[GGA-PBE] monoclinic PdPtTe₂(001) surface in C2/m, 20.3 Å film: mean distance to the closest neighbouring atom = 2.602 angstrom, slab thickness between the outermost nuclei = 20.96 angstrom, smallest interatomic separation = 2.558 angstrom
[GGA-PBE] orthorhombic TaW(100) surface in Cmmm, 8.1 Å film: mean distance to the closest neighbouring atom = 2.692 angstrom, slab thickness between the outermost nuclei = 6.309 angstrom, smallest interatomic separation = 2.632 angstrom
[GGA-PBEsol] Li2NbBiO6 in R-3, (11-20) surface, 5.2 Å film: mean distance to the closest neighbouring atom = 1.940 angstrom, slab thickness between the outermost nuclei = 4.721 angstrom, smallest interatomic separation = 1.762 angstrom
[PBE+D3(BJ)] monoclinic InS in C2/m, two-dimensional structure, 2 layers: mean distance to the closest neighbouring atom = 2.555 angstrom, out-of-plane distance between the outermost atoms = 7.384 angstrom, average interlayer spacing = 4.342 angstrom
[PBE+D3(BJ)] rhombohedral InSe in R3m, two-dimensional structure, 1 layer: mean distance to the closest neighbouring atom = 2.656 angstrom, out-of-plane distance between the outermost atoms = 5.385 angstrom, a = 4.013 angstrom
[GGA-PBEsol] Y, (0001) film, about 11 Å thick, with Zr for the outermost Y: mean distance to the closest neighbouring atom = 3.184 angstrom, out-of-plane distance between the outermost atoms = 7.891 angstrom, distance from a substituted site to the nearest host atom in the film = 3.184 angstrom
[GGA-PBEsol] monoclinic Ge₅SSe₂Te₂(010) surface in Cm, 8.0 Å film: mean distance to the closest neighbouring atom = 2.595 angstrom, slab thickness between the outermost nuclei = 6.566 angstrom, smallest interatomic separation = 2.365 angstrom
[GGA-PBEsol] CoHf, (110) film, about 9 Å thick, with Be for the outermost Hf: mean distance to the closest neighbouring atom = 2.310 angstrom, out-of-plane distance between the outermost atoms = 5.806 angstrom, distance from a substituted site to the nearest host atom in the film = 2.242 angstrom
[GGA-PBE] α-cristobalite SiO₂(001) surface, 5.3 Å film: mean distance to the closest neighbouring atom = 1.577 angstrom, slab thickness between the outermost nuclei = 4.369 angstrom, smallest interatomic separation = 1.528 angstrom
[GGA-PBE] Cu₃Sn, film, in (0001) orientation,, about 9 Å thick, with Au for the outermost Sn: mean distance to the closest neighbouring atom = 2.624 angstrom, out-of-plane distance between the outermost atoms = 6.376 angstrom, distance from a substituted site to the nearest host atom in the film = 2.726 angstrom
[GGA-PBEsol] B20 PtAl in P213, (001) surface, 4.9 Å film: mean distance to the closest neighbouring atom = 2.505 angstrom, slab thickness between the outermost nuclei = 3.119 angstrom, smallest interatomic separation = 2.477 angstrom
[GGA-PBE] cubic AlAs(110) surface, 10.1 Å film: mean distance to the closest neighbouring atom = 2.465 angstrom, slab thickness between the outermost nuclei = 8.553 angstrom, smallest interatomic separation = 2.444 angstrom
[GGA-PBEsol] Al2NP in R3m, (11-20) surface, 3.4 Å film: mean distance to the closest neighbouring atom = 1.927 angstrom, slab thickness between the outermost nuclei = 2.657 angstrom, smallest interatomic separation = 1.802 angstrom
[GGA-PBE] orthorhombic SnSeS(110) surface in Imma, 8.1 Å film: mean distance to the closest neighbouring atom = 2.586 angstrom, slab thickness between the outermost nuclei = 6.102 angstrom, smallest interatomic separation = 2.502 angstrom
[DFT-LDA] TaNb2CN2 in Immm, (001) surface, 14.0 Å film: mean distance to the closest neighbouring atom = 2.136 angstrom, slab thickness between the outermost nuclei = 12.32 angstrom, smallest interatomic separation = 2.063 angstrom
[GGA-PBE] rutile TiO2 in P42/mnm, (101) surface, 5.0 Å film: mean distance to the closest neighbouring atom = 1.803 angstrom, slab thickness between the outermost nuclei = 3.986 angstrom, smallest interatomic separation = 1.794 angstrom